DFT results

Ta₂CN (P-3m1, trigonal), P-on-N substitution (P_N), 1 in 8
functional: r²SCAN
lattice constant a: 3.049 Å
lattice constant c: 11.54 Å
mean distance from the doped site to its 6 nearest neighbours: 2.418 Å
change in volume per atom: 3.093 %